{"formula": "adsorbate-free Co(0001)", "case": "surface Co atom (bonded to 9 Co, and to C of the adsorbate; level with the adsorbate-free surface's top heavy atom; one of 3 alike) beside reacted SiMe3Cl (split into C2H6Si (on Co), CH3 (on Co) and Cl (on Co)), coverage 1.19 per nm²", "xc": "r2SCAN ΔSCF on r2SCAN+rVV10 geometries", "remark": "its lab check passed, but had no case like this; its calibration, in a metal, may not carry over; other products may be lower; about the mean of a spin-split line", "core-level Co 2p3/2 binding energy (from the Fermi level, calibrated to one measured line) [eV]": 778.36}
{"formula": "the aqueous cleavage of the Ge-O bond of Ge(OGeH3)(OH)2-OGeH3 (a cluster model of GeO2) by water", "case": "3 further explicit waters, in pure water, associative path", "xc": "B3LYP-D4/C-PCM", "remark": "this method missed its lab check", "Gibbs energy rise at 25 °C (between the two points that set ωB97M-V's barrier) [kJ/mol]": 62.0}
{"formula": "O-deficient, Sr-doped monoclinic ZrO2 (P21/c), 3.12% of cation sites holding Sr and 1.56% of O sites empty for charge neutrality", "case": "clamped to the polar phase's (001) plane at -1% biaxial strain, in its own lowest orientation, one quasi-random Zr31SrO63 cell", "xc": "r2SCAN+rVV10", "monoclinic angle [degrees]": 98.0, "volume per cation site [Å³]": 34.60, "mean in-plane stress (positive if tensile) [GPa]": -5.0}
{"formula": "adsorbate-free Ru(0001)", "case": "Si atom (bonded to N and 3 C; one of 2 alike) of intact adsorbed SiMe3(NHSiMe3), coverage 0.99 per nm²", "xc": "r2SCAN ΔSCF on r2SCAN+rVV10 geometries", "remark": "its lab check passed, but had no case like this; at best metastable, as a reacted form is lower", "core-level Si 2p3/2 binding energy (from the Fermi level, calibrated to one measured line) [eV]": 100.56}
{"formula": "wurtzite GaN", "sg": "No. 186", "case": "complex of a sulfur-on-nitrogen substitution and interstitial hydrogen, charge 0, Cs symmetry", "xc": "RPBE at r2SCAN's lattice", "bond length H-Ga (the shortest at the defect) [Å]": 1.631}
{"formula": "reaction SiCl* → Cl* + Si* on Si-terminated ZrSi2(021) (axes c < a < b)", "xc": "harmonic transition-state theory on optB88-vdW//rev-vdW-DF2", "remark": "the same calculation in rev-vdW-DF2 missed its lab check on barriers", "log10 of the forward rate constant in s⁻¹ (200 °C)": 6.3, "log10 of the forward rate constant in s⁻¹ (300 °C)": 7.4, "log10 of the forward rate constant in s⁻¹ (400 °C)": 8.2, "log10 of the backward rate constant in s⁻¹ (300 °C, per site at unit coverages)": 3.8}
{"formula": "reactant complex of the gas-phase ligand exchange Pt(MeCp)(CH3)3 + Al(CH3)3 → Pt(CH3)4 + Al(MeCp)(CH3)2", "case": "singlet", "xc": "ωB97X-D3(BJ)", "entropy at 298 K and 1 bar relative to the separated reactants [J/(mol K)]": -210.9, "total Hirshfeld charge on the first reactant's atoms [e]": 0.22}
{"formula": "ZnInGaO4", "sg": "No. 160", "case": "gold-on-gallium substitution, ordered model, neutral, 1e20 defects/cm³, averaged over directions", "xc": "PBEsol (partly with r2SCAN force constants) + T-matrix and Boltzmann transport", "remark": "the same calculation in r2SCAN missed its lab check; the real, disordered material conducts heat much less well", "lattice thermal conductivity at 300 K (free paths limited by boundaries to 20 nm) [W/(m K)]": 4.49, "lattice thermal conductivity at 300 K (free paths limited by boundaries to 100 nm) [W/(m K)]": 7.04, "lattice thermal conductivity at 300 K (free paths limited by boundaries to 1000 nm) [W/(m K)]": 10.9}
{"formula": "gas-phase reaction CH2CHOH → CH2CO + H2", "xc": "ωB97M(2)//PBE0-D3(BJ)", "remark": "the same calculation in ωB97M-V missed its lab check on main-group barriers", "activation enthalpy at 298 K (one step) [kJ/mol]": 353.9}
{"formula": "B-Ta2O5", "case": "beryllium-on-tantalum substitution", "xc": "DD-RSH-CAM", "transition level above valence band (+3/+2) [eV]": 1.74, "transition level below conduction band (+3/+2) [eV]": 3.91, "transition level above valence band (+2/0) [eV]": 1.96, "transition level below conduction band (+2/0) [eV]": 3.69}
{"formula": "RuAl", "sg": "No. 221", "case": "manganese-on-aluminum substitution", "xc": "optB86b-vdW on r2SCAN geometries", "remark": "not checked against measurements", "solution energy (against bulk Mn and bulk Al) [eV]": 1.03}
{"formula": "amorphous Cu80Si20", "case": "melt-quenched", "xc": "PBEsol", "remark": "a learned potential made the glass", "typical distance from Si to the nearest Si [Å]": 3.11, "typical distance from Si to the nearest Cu [Å]": 2.33, "typical distance from Cu to the nearest Cu [Å]": 2.44}
{"formula": "Cl_S in free-standing monolayer 2H-MoS2 under 2% biaxial tensile strain", "xc": "rev-vdW-DF2", "remark": "a carrier spreads over the cell; such values missed their lab check", "transition level above valence band (+1/0) [eV]": 0.88, "transition level below conduction band (+1/0) [eV]": 0.43, "transition level relative to the vacuum level (+1/0) [eV]": -5.18}
{"formula": "the (-103) twin boundary in monoclinic HfO2", "xc": "r2SCAN", "remark": "a lower structure may exist; may depend on the cell's size", "shortest Hf-Hf distance [Å]": 3.11, "shortest Hf-O distance [Å]": 1.99, "shortest O-O distance [Å]": 2.50}
{"formula": "NH* dissociation to H* and N* on δ-Ni2Si(100) with Ni termination (indexed with b < a < c)", "xc": "optB88-vdW//rev-vdW-DF2", "remark": "the same calculation in rev-vdW-DF2 missed its lab check", "activation barrier from the adsorbed reactant [eV]": 1.53}
{"formula": "gas-phase reaction WCl6 → WCl5 + Cl", "xc": "RPBE//PBE0-D3(BJ)", "remark": "spin-orbit coupling is treated only roughly", "reaction enthalpy at 298 K [kJ/mol]": 215.8}
{"formula": "zinc-blende AlAs", "sg": "No. 216", "case": "arsenic vacancy, in its lowest form at each charge", "xc": "r2SCAN", "remark": "not checked against measurements", "relaxation volume (charge +3, Fermi level at the valence band top) [Å³]": 19.0, "relaxation volume (charge +3, Fermi level at the conduction band bottom) [Å³]": 9.6, "slope of the formation energy with tensile biaxial strain in the (001) plane (charge +3, Fermi level at the valence band top) [meV/%]": -94, "slope of the formation energy with tensile strain under uniaxial stress along [110] (charge +3, Fermi level at the valence band top) [meV/%]": -47}
{"formula": "wurtzite ZnO with substitutional Na on 4.17% of cations, charge-compensated by O vacancies on 2.08% of the O sublattice", "case": "stress-free, one quasi-random Zn46Na2O47 cell", "xc": "r2SCAN+rVV10", "remark": "not checked against measurements", "electromechanical coupling kt² [%]": 9.5}
{"formula": "gas-phase dissociative ionization e⁻ + Hf(MeCp)(NMe2)2 → Hf(MeCp)(NMe2) + NMe2⁺ + 2 e⁻", "xc": "PBE0-D3(BJ)//ωB97X-D3(BJ)", "remark": "not checked against measurements; a ground state's spin is unsure; the ion is taken intact, though it has a lower isomer", "thermochemical threshold energy at 0 K [eV]": 12.58}
{"formula": "IrH(CO)2 adsorbate on Ir(111)", "xc": "optB88-vdW//rev-vdW-DF2", "remark": "the same calculation in rev-vdW-DF2 missed its lab check", "formation energy (against Ir(s), CH4(g), H2O(g) and H2(g)) [eV]": 2.15}
{"formula": "interstitial O in amorphous In-Zn oxide (In:Zn = 1:2)", "case": "at a site where it rests at charge 0 as a peroxide ion, with O bonded to Zn at 1.94 Å, In at 2.29 Å, In at 2.55 Å, and O bonded to Zn at 1.99 Å, In at 2.18 Å", "xc": "HSE06", "remark": "a learned potential made the glass; not checked against measurements, and a related check on crystals missed; the RPA puts such levels lower in energy; one site in one model", "transition level below conduction band (0/-2) [eV]": 1.14}
{"formula": "amorphous Ga2O3", "case": "O atom (bonded to 3 Ga at 1.84 to 1.92 Å) (the 2nd highest in coupling of 3 such), defect-free, quenched sample 4", "xc": "r2SCAN", "remark": "such values missed their lab check; a learned potential made the glass", "quadrupole coupling C_Q of ¹⁷O [MHz]": 4.04, "field-gradient asymmetry η": 0.44}
{"formula": "the aqueous oxidation of the Si-Si bond of SiH(OSiH3)2-SiH3 (a cluster model of silicon's native oxide) by HO2⁻", "case": "3 further explicit waters, etchant at 1 mol/L, multistep oxidation", "xc": "LC-ωPBE-D3(BJ)/SMD//B3LYP-D4", "remark": "this method missed its lab check; the change with temperature is unreliable", "log10 of the Eyring rate per bond in s⁻¹ (80 °C, 1 mol/L of etchant)": 3.9}
{"formula": "cubic BAs", "sg": "No. 216", "case": "interstitial carbon", "xc": "r2SCAN", "Bader charge of the C atom (defect charge +1) [e]": -1.59, "Bader charge of the C atom (defect charge 0) [e]": -1.85, "Bader charge of the C atom (defect charge -1) [e]": -1.91}
{"formula": "the aqueous cleavage of the Si-N bond of Si(NH2)-NH at a corner of the cage Si4(NH)6, whose other corners bear H (a cluster model of silicon nitride) by water", "case": "3 further explicit waters, in pure water, associative path", "xc": "ωB97M-V/C-PCM//B3LYP-D4", "remark": "this method missed its lab check; ωB97M-V's Si-N barriers are far below those from measured etch rates", "Gibbs energy barrier at 25 °C (largest rise from the reactants or any minimum reached first) [kJ/mol]": 86.9, "log10 of the Eyring rate per bond in s⁻¹ (25 °C, in pure water)": -2.4}
{"formula": "atomic carbon overlayer on the silicon-terminated (210) face of HfSi (unit cell with b < c < a)", "case": "1.07 nm² cell", "xc": "RPBE//rev-vdW-DF2", "remark": "not checked against measurements; the surface itself rearranges", "mean formation energy per adsorbate (0.9 per nm², against CH4(g) and H2(g)) [eV]": 2.54, "mean formation energy per adsorbate (3.7 per nm², against CH4(g) and H2(g)) [eV]": 2.50, "mean formation energy per adsorbate (5.6 per nm², against CH4(g) and H2(g)) [eV]": 2.44, "mean formation energy per adsorbate (7.5 per nm², against CH4(g) and H2(g)) [eV]": 2.44, "mean formation energy per adsorbate (8.4 per nm², against CH4(g) and H2(g)) [eV]": 2.44, "mean formation energy per adsorbate (11.2 per nm², against CH4(g) and H2(g)) [eV]": 2.54}
{"formula": "gas-phase reaction AlH2(OSiMe3) → AlH + SiMe3(OH)", "xc": "CCSD(T)//PBE0-D3(BJ)", "remark": "not checked against measurements", "reaction enthalpy at 298 K [kJ/mol]": 274.3}
{"formula": "a-SiO2", "case": "one He atom, at one cell's lowest site, centred 3.03 Å from the nearest atom of the undisturbed glass, closest contact He to O 3.04 Å, at rest", "xc": "r2SCAN+rVV10", "remark": "a learned potential made the glass", "harmonic wavenumber of the guest with the glass held still (highest mode) [cm-1]": 110, "harmonic wavenumber of the guest with the glass held still (2nd highest mode) [cm-1]": 60}
{"formula": "amorphous indium zinc oxide with an atomic In:Zn ratio of 1:3", "case": "Zn atom (bonded to 4 O; 3.27 Å from the defect) at interstitial H (charge -1; as a hydroxyl; nearest metals In at 2.4 Å, Zn at 2.5 Å, Zn at 2.6 Å, Zn at 2.8 Å and Zn at 2.9 Å)", "xc": "HSE06 on r2SCAN geometries", "remark": "such values missed their lab check; a learned potential made the glass; it may ionize in a larger cell; metals trap two of the electrons, and in HSE06 such forms are almost never as stable as charge +1; includes a lasting rearrangement of the glass", "quadrupole coupling C_Q of ⁶⁷Zn [MHz]": 19.3}
{"formula": "gamma-TiAl", "expt.": "TiAl (tetragonal P4/mmm): a = 2.826, c = 4.074 Å (phase in multiphase Dy-doped Ti-Al alloy, XRD Rietveld refinement)", "xc": "r2SCAN", "lattice constant a [Å]": 2.812, "lattice constant c [Å]": 4.063}
{"formula": "T-phase (P4mm) PbTiO3 (001) layer between two grounded Pt (001) contacts", "case": "17 cation planes thick, ending in TiO2, fcc Pt strained to fit the film, abrupt single-domain model, with Hf in place of all the outermost cations at its top interface, polarized away from the top interface", "xc": "r2SCAN+rVV10", "remark": "not checked against measurements", "shift of the top interface's electron barrier from the stoichiometric interface's [eV]": -0.25}
{"formula": "a-TiSi2O6", "case": "reaction Ti-O + H2O → Ti-OH + H-O of one molecule with one Ti-O bond, at one 2.18 Å bond picked for a low transition state and for a low product, with the attacked Ti bonded to 6 O, and the leaving O to 3 Ti at angles of 92° and 98° to the bond", "xc": "r2SCAN+rVV10", "remark": "a learned potential made the glass; other bonds change too", "zero-point correction to the energy of the molecule beside the bond before it reacts (relative to the free gas and the empty glass) [eV]": 0.14, "zero-point correction to the transition-state energy (relative to the free gas and the empty glass) [eV]": 0.01, "zero-point correction to the reaction energy (from the free gas and the empty glass) [eV]": 0.12}